First-principles data

formula	case	theory	remark	result
aniline adsorbed on GaN(0001), with H on three in four of the top Ga atoms	intact molecule, surface coverage 0.95 nm^-2	HSE06-D3//r²SCAN+rVV10	not checked against measurements; the slab has an unscreened polarization field; a bond of the surface opens	binding energy to the surface (negative if bound) -2.05 eV
Ru(C2H5)Cp(CO)2 adsorbed on Ru(0001) precovered with 10.1 O per nm²	slab area 1.59 × 10⁻¹⁴ cm² per cell	rev-vdW-DF2	this method missed its lab check on clean surfaces	ΔE_ads (negative for stable adsorption) -1.23 eV
atomic Cl adsorbed on Si-terminated CoSi2(111) precovered with 6.3 I per nm²	1.12 nm² cell	rev-vdW-DF2	this method missed its lab check on clean surfaces; the layer has a lower arrangement that the search missed	ΔE_ads (negative for stable adsorption) -3.09 eV; adsorption energy penalty vs. the clean surface (positive = weaker binding) 0.13 eV
MoO2Cl2 adsorbed on fluorinated rutile GeO2(110), with 5.6 terminal F and 5.6 bridging F per nm²	coverage 0.93 per nm², intact	HSE06-D3//r²SCAN+rVV10	not checked against measurements; depends on the slab's thickness; at best metastable, as a reacted form is lower in r2SCAN+rVV10	binding energy to the surface (negative if bound) -0.57 eV
adsorbed W(CO)6 on β-Ga2O3(010) after fluorination to 2.9 terminal plus 8.7 bridging F per nm²	intact molecule, surface coverage 0.73 nm^-2	HSE06-D3//r²SCAN+rVV10	not checked against measurements; the surface is metastable, as it has a lower form	binding energy to the surface (negative if bound) -0.95 eV
InMe3 adsorbed on hydroxylated monoclinic ZrO2(-111), with 2.3 terminal OH, 2.3 bridging OH and 2.3 H2O per nm²	intact molecule, surface coverage 0.75 nm^-2	ωB97M-V//r²SCAN+rVV10	not checked against measurements; a bond of the surface opens	binding energy to the surface (negative if bound) -1.12 eV
atomic Cl adsorbed on Al/Rh-terminated RhAl(110) precovered with 6.9 Cl per nm²	slab area 1.01 × 10⁻¹⁴ cm² per cell	RPBE//rev-vdW-DF2	the same calculation in rev-vdW-DF2 missed its lab check on clean surfaces	ΔE_ads (negative for stable adsorption) -2.56 eV; adsorption energy penalty vs. the clean surface (positive = weaker binding) 0.45 eV
adsorbed BCl3 on Ge(111):H with every surface Ge site bearing one H	intact molecule, surface coverage 0.80 nm^-2	ωB97M-V//r²SCAN+rVV10	not checked against measurements	binding energy to the surface (negative if bound) -0.31 eV
Hacac adsorbed on Al/Cu-terminated θ-CuAl2(101)	Hacac: acetylacetone (enol)	RPBE//rev-vdW-DF2	the same calculation in rev-vdW-DF2 missed its lab check	ΔE_ads (negative for stable adsorption) 0.23 eV; E_form (ref. CH4(g), H2O(g), H2(g)) 6.35 eV
atomic I adsorbed on Si-terminated C54-TiSi2(111) precovered with 6.6 I per nm²	slab area 1.36 × 10⁻¹⁴ cm² per cell	optB88-vdW//rev-vdW-DF2	the same calculation in rev-vdW-DF2 missed its lab check on clean surfaces; the surface itself rearranges	ΔE_ads (negative for stable adsorption) -1.57 eV; adsorption energy penalty vs. the clean surface (positive = weaker binding) 0.87 eV
MeOH adsorbed on fluorinated α-Al2O3(1-102), with 8.2 terminal F and 8.2 bridging F per nm²	coverage 0.82 per nm², intact	ωB97M-V//r²SCAN+rVV10	not checked against measurements; the surface is metastable, as it has a lower form; a bond of the surface opens	binding energy to the surface (negative if bound) -2.18 eV
Al(N(CH3)2)(CH3)2 on an Al-terminated D0₂₃-ZrAl3(110) slab	-	r²SCAN+rVV10//rev-vdW-DF2	the same calculation in rev-vdW-DF2 missed its lab check; some starts fell apart, so it may be short-lived	ΔE_ads (negative for stable adsorption) -2.22 eV; E_f (vs. Al(s), CH4(g), NH3(g), H2(g)) 1.00 eV